{"compound": "single Nb atom on free-standing graphene with a 3-atom vacancy cluster (trivacancy)", "method": "r2SCAN+rVV10", "remark": "this method missed its lab check", "E_bind at the most favourable binding site, free-atom reference, positive when bound [eV]": 9.12, "transition-state energy for penetration relative to the free atom [eV]": -9.12, "formation energy at the most stable site, referenced to bulk Nb [eV]": -2.36, "saddle-point energy for Nb permeation through the sheet, relative to bulk Nb [eV]": -2.36, "energy at the most stable site relative to an adatom on the pristine sheet [eV]": -7.88, "relative energy of the pass-through transition state (zero: adatom on pristine sheet) [eV]": -7.87}
{"compound": "third intermediate in the aqueous cleavage of the Si-H bond of Si(NH2)3-H (a cluster model of hydrogen-rich nitride or polysilazane) by water", "system": "3 further explicit waters, in pure water, associative path; at this point: with the bond broken and a new group on the center", "method": "B3LYP-D4/C-PCM", "Si–H distance to the leaving group [Å]": 4.021}
{"compound": "aqueous-phase [Ga(H2NSO3)(H2O)5]2+", "system": "octahedral, singlet, ligand bound by 1 sulfuryl O; ligand, in any protonation state: sulfamate", "method": "B3LYP-D4/C-PCM with 12 explicit outer waters", "mean bond length from Ga to the ligand's sulfuryl O [Å]": 2.015, "average Ga–OH₂ bond length [Å]": 1.995, "count of donated hydrogen bonds to outer-sphere water": 9, "hydrogen-bond number N_HB (donor: outer waters, acceptor: solute)": 3}
{"compound": "NiAl (CsCl structure) Σ3 (112)[1-10] STGB containing Cl substituted for Al", "system": "1.24 solute atoms per nm²", "method": "r2SCAN", "min. Cl-Ni interatomic distance, d_min [Å]": 2.32, "min. Cl-Al interatomic distance, d_min [Å]": 2.52, "QTAIM (Bader) atomic charge of the Cl solute [e]": -0.83, "additional expansion perpendicular to the boundary plane vs. the clean boundary [Å]": 0.03}
{"compound": "the reaction RhCl(PF3)2* → Rh(PF3)2* + Cl* on Rh(211)", "method": "harmonic transition-state theory on RPBE//rev-vdW-DF2", "remark": "it probably has a faster way to split", "common logarithm of the rate constant of the back reaction in s⁻¹ per site, at 300 °C and unit coverages": 5.0, "reactive sticking coefficient at 300 °C (log10)": 0.0}
{"compound": "non-crystalline In–Ga–Zn oxide with [In]:[Ga]:[Zn] = 10:1:1", "system": "O atom (bonded to 4 In at 2.14 to 2.34 Å), defect-free, quenched sample 1", "method": "HSE06 on r2SCAN geometries", "remark": "such values missed their lab check; a learned potential made the glass", "¹⁷O quadrupole coupling C_Q (eQV_zz/h) [MHz]": 1.09}
{"compound": "gas-phase ion-pair formation e⁻ + BMe2Cl → BMeCl⁺ + CH3⁻ + e⁻", "method": "B2GP-PLYP-D3(BJ)//ωB97X-D3(BJ)", "remark": "not checked against measurements", "thermochemical reaction threshold ΔE(0 K) [eV]": 11.07}
{"compound": "pristine ruthenium (0001) substrate", "system": "Cl atom (in Cl2MoO; bonded to Mo, and to Ru of the surface) of the adsorbed product of the step MoO2Cl2 → MoOCl2* + O*, coverage 0.99 per nm²", "method": "r2SCAN ΔSCF on r2SCAN+rVV10 geometries", "remark": "its lab check passed, but had no case like this; the product may have lower forms", "BE(Cl 2p3/2) relative to the Fermi edge with single-line experimental calibration [eV]": 198.86}
{"compound": "Al3Ti (titanium trialuminide)", "space_group": "I4/mmm", "system": "freestanding [100]-oriented nanowire, 0.79 nm in diameter,, D022 structure, 12 atoms per repeat, as Al9Ti3, 300 K, current along the wire", "method": "PBEsol on rescaled r2SCAN geometries", "remark": "not checked against measurements", "G_ball [G₀]": 2.66, "ballistic electrical conductance divided by cross-section area [×10¹⁵ S/m²]": 0.421, "conductance per unit cross section relative to bulk in the ballistic limit": 0.766, "σ/σ_bulk (same constant τ)": 0.256, "majority-spin ballistic conductance fraction G_maj/(G_maj + G_min) [%]": 60}
{"compound": "non-crystalline In–Ga–Zn oxide with [In]:[Ga]:[Zn] = 3:1:2", "system": "O atom (bonded to 1 In, 1 Ga and 1 Zn; 2.98 Å from the defect) at an O vacancy (charge 0; the missing O was bonded to 2 In and 1 Ga; nearest metals Ga at 1.5 Å, In at 1.8 Å, In at 2.5 Å, Ga at 3.4 Å and Zn at 3.5 Å)", "method": "HSE06 on r2SCAN geometries", "remark": "such values missed their lab check; a learned potential made the glass", "¹⁷O quadrupole coupling C_Q (eQV_zz/h) [MHz]": 5.41}
{"compound": "an O vacancy near the interface of amorphous Al2O3 on amorphous InGaZnO4", "system": "2.0 Å into the amorphous Al2O3 from interface 2, total charge +1, reaction: H in the O vacancy → the vacancy + H on a nearby anion", "method": "HSE06 + transition-state theory with a kT/h prefactor", "remark": "one path at one site in one model; an end point may not be fully relaxed; not checked against measurements", "log10 of the ZPE-corrected forward rate constant in s⁻¹ at 125 °C": -20.6, "log10 of the ZPE-corrected forward rate constant in s⁻¹ at 400 °C": -6.7, "log10 of the reverse-reaction rate per second with zero-point vibrational energy correction, 125 °C": 7.6, "log10 of the reverse-reaction rate per second with zero-point vibrational energy correction, 400 °C": 10.0}
{"compound": "a-HfO2 with a surface OH coverage of 6.7 per nm²", "system": "reaction Hf(NEtMe)4 → HfC12H32N4(H)* (in which the surface's O-H bond parts, with what it took from the surface in brackets; Hf(NEtMe)4 = tetrakis(ethylmethylamido)hafnium) at a full inhibitor layer of trimethoxy(propyl)silane (bound by Si(nPr)(OMe)3 + H* → SiC5H13O2* + CH4O; 2.5 per nm²), less one molecule per cell,, 1.19 nm² cell, gas at 10 Pa", "method": "transition-state theory on ωB97M-V//r2SCAN+rVV10", "remark": "not checked against measurements; crowded by its periodic images; one patch of a glass that a learned potential made; the product can fall back, so it assumes a further step that takes 1 s; with estimated vibrations", "log10 of the net rate per site in s⁻¹ at 150 °C, for this reaction in the absence of competing ones": -8.0, "log10 of the net rate per site in s⁻¹ at 250 °C, for this reaction in the absence of competing ones": -10.3, "log10 of the net rate per site in s⁻¹ at 350 °C, for this reaction in the absence of competing ones": -11.9}
{"compound": "diamond cubic Si", "space_group": "Fd-3m", "system": "Au on Si's site next to interstitial O, charge +1, Cs symmetry, local vibrational mode: the highest of 2, an asymmetric Si-O-Si stretch", "method": "RPBE at r2SCAN's lattice", "harmonic vibrational frequency (64-site supercell, single k-point) [cm⁻¹]": 1030}
{"compound": "AlN (0001) face bearing NH3 on one in four first-layer Al atoms and NH2 on all the others, once F has displaced 9.0 NH2/nm²", "system": "1.00 nm² cell", "method": "r2SCAN+rVV10", "remark": "from a provisional projection; the polar slab has an unscreened field", "pre-modification mean ICOHP of the back bonds to N that survive, at surface Al that becomes bonded to 1 added F [eV]": -5.56, "ICOHP_avg,after of retained Al–N back bonds for surface Al coordinated by 1 added F [eV]": -5.56}
{"compound": "Al on W's site in free-standing monolayer 2H-WSe2", "method": "r2SCAN+rVV10", "remark": "such values missed their lab check", "(+1/0) donor level above the valence band [eV]": -0.12, "(+1/0) donor level below the conduction band [eV]": 1.82, "Fermi-level position of the +1/0 charge-state transition, with the vacuum level as zero [eV]": -5.46, "(0/-1) acceptor level above the valence band [eV]": 0.95, "(0/-1) acceptor level below the conduction band [eV]": 0.75, "Fermi-level position of the 0/-1 charge-state transition, with the vacuum level as zero [eV]": -4.39}
{"compound": "the aqueous cleavage of the Si-F bond of Si(OH)2F-F by water", "system": "3 further explicit waters, in pure water, associative path", "method": "ωB97M-V/SMD//B3LYP-D4", "remark": "this method missed its lab check", "relative free energy of the product complex (PC) at 25 °C, with the sum of the isolated reactants set to zero [kJ mol⁻¹]": 21.1}
{"compound": "amorphous InGaZnO4 surface at a coverage of 6.9 OH per nm²", "system": "surface Zn atom (bonded to 3 O, and to O of the adsorbate; 1.1 Å below the adsorbate-free surface's top heavy atom) beside the adsorbed product of the step O-ZnEt* + H2O → O-Zn(OH)* + C2H6 (earlier: ZnEt2 binds at O-H and loses Et as C2H6), coverage 0.86 per nm²", "method": "PBEsol ΔSCF on r2SCAN+rVV10 geometries", "remark": "its lab check passed, but had no case like this; one small patch, and a learned potential made the glass; the surface is metastable, as it has a lower form; the product may have lower forms", "Zn 2p3/2 CLS relative to the substrate component [eV]": 0.36}
{"compound": "BiNi2Y5", "space_group": "I4/mcm", "system": "r2SCAN structure", "method": "PBEsol", "product of bulk resistivity and electron mean free path for current along a, with constant mean free path [×10⁻¹⁶ Ω m²]": 27.6, "ρλ along the c axis at constant λ [×10⁻¹⁶ Ω m²]": 25.1, "ratio λ/⟨σ⟩ of mean free path to direction-averaged conductivity (constant λ) [×10⁻¹⁶ Ω m²]": 26.7}
{"compound": "gaseous MoCl4(NEt2)", "system": "name: tetrachloro(diethylamido)molybdenum", "method": "ωB97M-V without VV10//ωB97X-D3(BJ)", "μ [D]": 6.70}
{"compound": "FeSi-type RuSi", "space_group": "P213", "system": "Sn on Si's site", "method": "HSE06", "remark": "this charge state isn't settled", "Sn–Ru nearest-neighbour bond length for charge -2 [Å]": 2.54, "tin displacement from the lattice site in the -2 charge state [Å]": 0.01}
{"compound": "α-cristobalite SiO2(101) with 4.9 single silanols per nm²", "system": "surface O atom (bonded to Si, and to Hf of the adsorbate; 0.3 Å below the adsorbate-free surface's top heavy atom) beside the adsorbed product of the step O-HfCl3* + H2 → O-HfHCl2* + HCl (earlier: HfCl4 binds at O-H and loses Cl as HCl), coverage 0.61 per nm²", "method": "r2SCAN+rVV10", "remark": "the product may have lower forms", "bond distance R(O–Si) [Å]": 1.62, "length of the O-Hf bond to the adsorbed species [Å]": 1.92}
{"compound": "dissociation step *Mo(C2H5)F2 → *MoF2 + *C2H5 on the (110) facet of Mo", "method": "rev-vdW-DF2", "remark": "this method puts whole depositions too far uphill", "energy change of the surface reaction, each species adsorbed on its own [eV]": -0.72}
{"compound": "gaseous Ga(OMe)2", "system": "name: dimethoxogallium", "method": "ωB97M-V//ωB97X-D3(BJ)", "remark": "not checked against measurements", "IE_v [eV]": 8.39, "adiabatic ionization energy (AIE) [eV]": 7.40, "EA (vertical) [eV]": 1.63, "electron affinity E(optimized neutral) − E(optimized anion) [eV]": 2.26, "first VDE of the corresponding monoanion [eV]": 2.71}
{"compound": "gas-phase negative ion formation via e⁻ + FeBr(CO)4 → Fe(CO)4 + Br⁻", "method": "ωB97M-V//ωB97X-D3(BJ)", "remark": "not checked against measurements; a ground state's spin is unsure", "thermochemical reaction threshold ΔE(0 K) [eV]": -0.54}
{"compound": "Si(CH3)(OH)2–OSiH3 + H3O⁺(aq) (Si–O acid hydrolysis, low-k OSG cluster model)", "system": "3 further explicit waters, etchant at 1 mol/L, associative path", "method": "ωB97M-V/SMD//B3LYP-D4", "remark": "this method missed its lab check; probably too high, as the hydronium must stay beside the bond", "ΔG(separated reactants → reactant complex) at 25 °C [kJ mol⁻¹]": 31.3, "relative Gibbs free energy of TS1 (Si-O bond forming and 2 H transfers, 25 °C, separated reactants set to zero) [kJ mol⁻¹]": 87.1, "G(adduct intermediate) − G(separated reactants) at 25 °C [kJ mol⁻¹]": 86.4, "ΔG(TS2, Si–O cleavage + H transfer) vs. separated reactants at 25 °C [kJ mol⁻¹]": 87.7, "relative free energy of the product complex (PC) at 25 °C, with the sum of the isolated reactants set to zero [kJ mol⁻¹]": 45.2}
{"compound": "NH3 adsorbed on bare monoclinic ZrO2(-111)", "system": "coverage 0.75 per nm², intact", "method": "RPA+rSE@PBEsol//r2SCAN+rVV10", "remark": "not checked against measurements", "adsorption energy, negative when adsorption is favourable [eV]": -1.33}
{"compound": "perovskite BaTiO3 with 5 Zr for Ti in 8 formula units", "system": "one quasi-random cell, stress-free, space group Pm, pseudocubic axes a ≤ b ≤ c", "method": "PBEsol", "remark": "not checked against measurements; functionals give different space groups; includes local shifts around the defects", "polar displacement parallel to a averaged over titanium sites [Å]": 0.000, "mean polar displacement Δ_Ti along b [Å]": 0.117, "mean Ti polar displacement ⟨u_c⟩ [Å]": 0.118}
{"compound": "Cu", "space_group": "Fm-3m", "system": "Ni-O pair (Ni on Cu's site and interstitial O), 108-site supercell, 1.87 Å apart, sharing 4 host neighbours, O beside 5 Cu", "method": "r2SCAN", "Ni magnetic moment [μ_B]": 0.36, "O magnetic moment [μ_B]": 0.03}
{"compound": "Mg on W's site in amorphous WN", "system": "mean over sites", "method": "PBEsol on r2SCAN geometries", "remark": "not checked against measurements; a learned potential made the glass", "substitutional formation energy referenced to bulk Mg and bulk W [eV]": -0.55}
{"compound": "gas-phase dissociative electron attachment e⁻ + SiH3(NHtBu) → SiH3⁻ + NHtBu", "method": "CCSD(T)//ωB97X-D3(BJ)", "remark": "not checked against measurements", "thermochemical reaction threshold ΔE(0 K) [eV]": 2.74}
{"compound": "anatase TiO2 with 2 Al for Ti and 1 O vacancy in 16 formula units", "system": "lowest arrangement found, stress-free, space group P2/m", "method": "r2SCAN+rVV10", "remark": "not checked against measurements; its symmetry isn't settled", "mean bond distance around Ti [Å]": 1.933, "minimum first-shell bond length R_min of Ti [Å]": 1.772, "Ti-site ECoN": 5.8, "maximum Ti displacement from the ideal position [Å]": 0.28, "mean bond distance around Al [Å]": 1.855, "minimum first-shell bond length R_min of Al [Å]": 1.818}
{"compound": "bare TiN(100) slab", "system": "reaction MoO2Cl2 → MoO2Cl* + Cl* at a full inhibitor layer of benzenethiol (bound by PhSH → C6H5S* + ½ H2; 2.8 per nm²), 1.78 nm² cell", "method": "r2SCAN+rVV10", "remark": "not checked against measurements; the inhibitors move aside, over an unknown barrier", "ΔE, separated reactants → adsorbed products [eV]": -2.56}